At the HSE06 ΔSCF on r²SCAN geometries level, the nearest metal to an H on metal at interstitial H (charge -1) in a-InGaZnO4 (cooling rate 3 K/ps) (remark: not checked against measurements; a learned potential made the glass; some sites include a lasting rearrangement of the glass; most sites probably have a lower form) shows an intersite spread in the chemical shift of the Ga 2p photoelectron binding energy (1σ, restricted to the 7 sites where that atom is Ga) of 0.12 eV and an intersite spread in the chemical shift of the Zn 2p photoelectron binding energy (1σ, restricted to the 16 sites where that atom is Zn) of 0.23 eV.
According to HSE06 ΔSCF on r²SCAN geometries, a metal with a share of the trapped electrons at an O vacancy holding one H (charge -1; with two electrons trapped on metals) in amorphous In-Ga-Zn oxide (In:Ga:Zn = 10:1:1) (remark: not checked against measurements; a learned potential made the glass; most sites may ionize in a larger cell; some sites aren't minima in HSE06; some sites include a lasting rearrangement of the glass; most sites are probably less stable than at charge +1) has an intersite spread in the chemical shift of the Ga 2p photoelectron binding energy (1σ, restricted to the 7 sites where that atom is Ga) of 0.24 eV and an intersite spread in the chemical shift of the In 3d photoelectron binding energy (1σ, restricted to the 33 sites where that atom is In) of 0.28 eV.
According to r²SCAN ΔSCF, the metal atom (of those within 4 Å) whose 1s level changes most at interstitial H (charge +1) in a-InGaZnO (In:Ga:Zn = 2:1:3) (remark: not checked against measurements; a learned potential made the glass; some sites include a lasting rearrangement of the glass) has an intersite spread in the chemical shift of the Ga 2p photoelectron binding energy (1σ, restricted to the 4 sites where that atom is Ga) of 0.22 eV and an intersite spread in the chemical shift of the In 3d photoelectron binding energy (1σ, restricted to the 12 sites where that atom is In) of 0.32 eV.
At the LAK ΔSCF on r²SCAN geometries level, the nearest metal to an H on metal at an O vacancy holding one H (charge +1) in non-crystalline Ga-Zn oxide of metal composition Ga:Zn = 1:1 (remark: not checked against measurements; a learned potential made the glass) shows an intersite spread in the chemical shift of the Ga 2p photoelectron binding energy (1σ, restricted to the 14 sites where that atom is Ga) of 0.24 eV.